| compound | space group | method | result |
|---|---|---|---|
| Rb2KTa3O9 | P3m1, #156 | GGA-PBEsol | shear modulus (Hill average) 56.19 GPa; Young's modulus (Hill average) 150.6 GPa; elastic constant C11 281.0 GPa; elastic constant C12 114.3 GPa; elastic constant C13 84.58 GPa; elastic constant C33 285.7 GPa |
| Ca2C3 | Pnnm, #58 | PET-MAD-S 1.6 (machine-learned potential) | shear modulus (Hill average) 16.59 GPa; Young's modulus (Hill average) 46.14 GPa; highest zone-centre vibration of the computed cell 1699 cm⁻¹; Poisson's ratio (Hill average) 0.391; longitudinal speed of sound in a polycrystal 6.369 km/s; transverse speed of sound in a polycrystal 2.698 km/s |
| GaAl2As3 | Pmn21, #31 | PET-OMAD-S (machine-learned potential) | shear modulus (Hill average) 36.55 GPa; Young's modulus (Hill average) 92.58 GPa; Poisson's ratio (Hill average) 0.267; Vickers hardness (empirical estimate) 5.519 GPa; longitudinal speed of sound in a polycrystal 5.216 km/s; transverse speed of sound in a polycrystal 2.943 km/s |
| La5InSe4 | I4/m, #87 | PET-OMat-S (machine-learned potential) | shear modulus (Hill average) 26.71 GPa; Young's modulus (Hill average) 69.13 GPa; elastic constant C11 121.1 GPa; elastic constant C12 32.13 GPa; elastic constant C13 15.53 GPa; elastic constant C33 135.3 GPa |
| Ba4Pd4Li3AgZn4 | R3m, #160 | PET-OMat-S (machine-learned potential) | shear modulus (Hill average) 12.94 GPa; Young's modulus (Hill average) 34.63 GPa; elastic constant C11 67.21 GPa; elastic constant C12 36.13 GPa; elastic constant C13 18.91 GPa; elastic constant C33 47.96 GPa |
| BaZn2Sb2 | P-3m1, #164 | PET-OMAD-S (machine-learned potential) | shear modulus (Hill average) 8.25 GPa; Young's modulus (Hill average) 23.37 GPa; elastic constant C11 80.97 GPa; elastic constant C12 25.13 GPa; elastic constant C13 32.92 GPa; elastic constant C33 72.44 GPa |
| Al2Ga3NP4 | C2 | GFN1-xTB (tight binding) | shear modulus (Hill average) 40.19 GPa; Young's modulus (Hill average) 101.7 GPa; highest zone-centre vibration of the computed cell 442.4 cm⁻¹; energy of mixing from Al5NP4 and Ga5NP4 in the I-4 structure -56.85 meV/atom; Poisson's ratio (Hill average) 0.265; Vickers hardness (empirical estimate) 6.069 GPa |
| Ti3In2Se6 | C2/m | MACE-MPA-0 (machine-learned potential) | shear modulus (Hill average) 21.29 GPa; Young's modulus (Hill average) 51.69 GPa; Poisson's ratio (Hill average) 0.214; longitudinal speed of sound in a polycrystal 3.300 km/s; transverse speed of sound in a polycrystal 1.991 km/s; elastic Debye temperature 227.8 K |
| ordered MgGeP0.5SbAs0.5 | C2, #5 | PET-OMat-S (machine-learned potential) | shear modulus (Hill average) 20.42 GPa; Young's modulus (Hill average) 53.19 GPa; highest zone-centre vibration of the computed cell 326.5 cm⁻¹; energy of mixing from Mg2Ge2PAs3 and Mg2Ge2PSb3 in the C2 structure 19.44 meV/atom; Poisson's ratio (Hill average) 0.302; longitudinal speed of sound in a polycrystal 4.222 km/s |
| TiTa2Mo6 | P-31m, #162 | PET-MAD-S 1.6 (machine-learned potential) | shear modulus (Hill average) 84.35 GPa; Young's modulus (Hill average) 219.3 GPa; elastic constant C11 288.3 GPa; elastic constant C12 117.3 GPa; elastic constant C13 138.4 GPa; elastic constant C33 281.0 GPa |
| HgAl2Se2 | C2/m, #12 | PET-MAD-S 1.6 (machine-learned potential) | shear modulus (Hill average) 10.49 GPa; Young's modulus (Hill average) 26.39 GPa; Poisson's ratio (Hill average) 0.257; longitudinal speed of sound in a polycrystal 2.563 km/s; transverse speed of sound in a polycrystal 1.466 km/s; elastic Debye temperature 159.6 K |
| SrGeSe3 | C2/m, #12 | PET-MAD-S 1.6 (machine-learned potential) | shear modulus (Hill average) 15.17 GPa; Young's modulus (Hill average) 39.07 GPa; Poisson's ratio (Hill average) 0.287; longitudinal speed of sound in a polycrystal 3.298 km/s; transverse speed of sound in a polycrystal 1.801 km/s; elastic Debye temperature 196.5 K |
| SnSi8C | Cm, #8 | r²SCAN | shear modulus (Hill average) 66.79 GPa; Young's modulus (Hill average) 163.1 GPa; Poisson's ratio (Hill average) 0.221; Vickers hardness (empirical estimate) 10.09 GPa; longitudinal speed of sound in a polycrystal 7.766 km/s; transverse speed of sound in a polycrystal 4.646 km/s |
| Ni5Cu6 | C2/m | MACE-MPA-0 (machine-learned potential) | shear modulus (Hill average) 63.77 GPa; Young's modulus (Hill average) 168.1 GPa; Poisson's ratio (Hill average) 0.318; longitudinal speed of sound in a polycrystal 5.186 km/s; transverse speed of sound in a polycrystal 2.679 km/s; elastic Debye temperature 396.0 K |
| Mg4IrPtSi2 | P-6m2 | PET-OMat-S (machine-learned potential) | shear modulus (Hill average) 67.95 GPa; Young's modulus (Hill average) 166.2 GPa; elastic constant C11 232.9 GPa; elastic constant C12 93.02 GPa; elastic constant C13 40.34 GPa; elastic constant C33 136.6 GPa |
| BaSnZnSb2 | Cmc21, #36 | MACE-MPA-0 (machine-learned potential) | shear modulus (Hill average) 16.88 GPa; Young's modulus (Hill average) 43.29 GPa; Poisson's ratio (Hill average) 0.282; longitudinal speed of sound in a polycrystal 3.068 km/s; transverse speed of sound in a polycrystal 1.690 km/s; elastic Debye temperature 177.1 K |
| Y4Pt6ZnPdCd4 | Cm, #8 | PET-MAD-S 1.6 (machine-learned potential) | shear modulus (Hill average) 34.34 GPa; Young's modulus (Hill average) 92.90 GPa; highest zone-centre vibration of the computed cell 195.3 cm⁻¹; energy of mixing from Y2Pt3PdCd2 and Y2Pt3ZnCd2 in the P3m1 structure -1.779 meV/atom; Poisson's ratio (Hill average) 0.353; longitudinal speed of sound in a polycrystal 3.685 km/s |
| Sc6Se2TeS3 | C2, #5 | PET-OMAD-S (machine-learned potential) | shear modulus (Hill average) 48.75 GPa; Young's modulus (Hill average) 123.8 GPa; highest zone-centre vibration of the computed cell 384.8 cm⁻¹; energy of mixing from Sc3SeS2 and Sc3SeTe2 in the Immm structure 11.09 meV/atom; Poisson's ratio (Hill average) 0.270; longitudinal speed of sound in a polycrystal 5.723 km/s |
| Ag8Zn2Ga | C2/m | PET-OMat-S (machine-learned potential) | shear modulus (Hill average) 20.31 GPa; Young's modulus (Hill average) 56.38 GPa; Poisson's ratio (Hill average) 0.388; longitudinal speed of sound in a polycrystal 3.441 km/s; transverse speed of sound in a polycrystal 1.474 km/s; elastic Debye temperature 192.2 K |
| AgInSn | F-43m, #216 | PET-MAD-S 1.6 (machine-learned potential) | shear modulus (Hill average) 11.19 GPa; Young's modulus (Hill average) 31.61 GPa; elastic constant C11 76.57 GPa; elastic constant C12 52.39 GPa; elastic constant C44 10.62 GPa; Poisson's ratio (Hill average) 0.413 |
| Ti2Cr | I4/mmm, #139 | PET-OMat-S (machine-learned potential) | shear modulus (Hill average) 15.35 GPa; Young's modulus (Hill average) 44.11 GPa; elastic constant C11 193.7 GPa; elastic constant C12 90.07 GPa; elastic constant C13 87.63 GPa; elastic constant C33 146.1 GPa |
| Pd3Ni5 | Cmmm, #65 | MACE-MPA-0 (machine-learned potential) | shear modulus (Hill average) 76.79 GPa; Young's modulus (Hill average) 202.3 GPa; highest zone-centre vibration of the computed cell 235.6 cm⁻¹; Poisson's ratio (Hill average) 0.317; longitudinal speed of sound in a polycrystal 5.353 km/s; transverse speed of sound in a polycrystal 2.770 km/s |
| VWIrRh5 | Amm2, #38 | PET-OMAD-S (machine-learned potential) | shear modulus (Hill average) 145.7 GPa; Young's modulus (Hill average) 374.5 GPa; highest zone-centre vibration of the computed cell 257.8 cm⁻¹; energy of mixing from W2IrRh5 and V2IrRh5 in the Amm2 structure -5.672 meV/atom; Poisson's ratio (Hill average) 0.286; longitudinal speed of sound in a polycrystal 5.811 km/s |
| Co2AgAl4 | R3m | PET-OMat-S (machine-learned potential) | shear modulus (Hill average) 46.68 GPa; Young's modulus (Hill average) 122.2 GPa; elastic constant C11 168.3 GPa; elastic constant C12 84.48 GPa; elastic constant C13 63.05 GPa; elastic constant C33 200.6 GPa |